Computed values

WReRuAl (No. 216) by r²SCAN -> total magnetic moment per atom 0.00 Bohr magnetons per atom